Calculated properties

We ran DFT (LDA) on beryllium- and titanium-codoped wurtzite AlN, with 12.5% and 12.5% of cation sites occupied, respectively (zero pressure, one Al36Be6Ti6N48 SQS) (remark: not checked against measurements) and found that its lattice constant a is 3.094 Å and its lattice constant c is 4.847 Å.
When beryllium- and tin-codoped wurtzite AlN, with 16.7% and 16.7% of cation sites occupied, respectively (zero pressure, one Al32Be8Sn8N48 SQS) is calculated with DFT-PBEsol (remark: not checked against measurements), the lattice constant a is 3.133 Å and the lattice constant c is 5.031 Å.
When rock salt-type GaN:Sc (33.3% of cations) (zero pressure, one Ga32Sc16N48 SQS) is calculated with DFT (LDA), the lattice constant a is 4.277 Å.
When O-deficient orthorhombic Pca2_1 ZrO2 with uncompensated vacancies on 1.56% of the O sites ((111)-oriented film, +2% biaxial strain, Zr32O63 supercell) is calculated with DFT (LDA) (remark: not checked against measurements), the lattice constant a is 5.254 Å, the lattice constant b is 5.059 Å and the lattice constant c is 5.055 Å.
When strontium- and zirconium-codoped wurtzite GaN, with 12.5% and 12.5% of cation sites occupied, respectively (zero pressure, one Ga36Sr6Zr6N48 SQS) is calculated with DFT-HSE06 (remark: not checked against measurements), the lattice constant a is 3.342 Å and the lattice constant c is 5.320 Å.
When hexagonal Zr5NiSb3 (P63/mcm) is calculated with DFT-r2SCAN, the lattice constant a is 8.611 Å and the lattice constant c is 5.793 Å. In the lab, it shows a = 8.53, c = 5.773 Å (Hf5Sn3Cu type).
When wurtzite AlN with Mg on 16.7% of the cation sites and Ti on 16.7% of the cation sites ((0001) film at +1% biaxial strain, one quasi-random Al32Mg8Ti8N48 cell) is calculated with DFT-r2SCAN (remark: not checked against measurements), the lattice constant a is 3.221 Å and the lattice constant c is 4.968 Å.
We ran r2SCAN+rVV10 on layered hexagonal (held flat) GaN with Y on 33.3% of the cation sites (clamped to the wurtzite phase's (0001) plane at -2% biaxial strain, one quasi-random Ga32Y16N48 cell) (remark: not checked against measurements) and found that its lattice constant a is 3.330 Å and its lattice constant c is 5.626 Å.
We ran r2SCAN+rVV10 on rocksalt-structured GaN with 16.7% of its cation sites taken by Mg and 16.7% by Ti (zero pressure, one Ga32Mg8Ti8N48 SQS) (remark: not checked against measurements) and found that its lattice constant a is 4.235 Å.
When a rutile TiO2/SiO2 (100) superlattice (alternating 1 and 3 cation planes, zero stress, space group P2/m, ideal rutile axes) is calculated with DFT (LDA) (remark: not checked against measurements), the lattice constant a is 4.300 Å, the lattice constant b is 4.261 Å, the lattice constant c is 2.718 Å and the volume per formula unit is 24.90 Å³.
When Ruddlesden-Popper Sr4Ti3O10 with 1 Zr for Ti in 2 formula units (stress-free, space group C2/m, the ideal Ruddlesden-Popper cell's axes a ≤ b) is calculated with DFT (LDA) (remark: not checked against measurements), the lattice constant a is 3.870 Å, the lattice constant b is 3.870 Å, the lattice constant c is 28.090 Å, the volume per formula unit is 210.31 Å³ and the mean bond angle at the anions that join octahedra is 172.1 degrees.
We ran DFT-PBEsol on polar orthorhombic (Pca21) ZrO2 with Gd on 6.25% of the cation sites, Si on 3.12% of the cation sites and compensating vacancies on 1.56% of the O sites (stress-free, one quasi-random Zr29Gd2SiO63 cell) (remark: not checked against measurements) and found that its lattice constant a is 5.259 Å, its lattice constant b is 5.072 Å and its lattice constant c is 5.096 Å.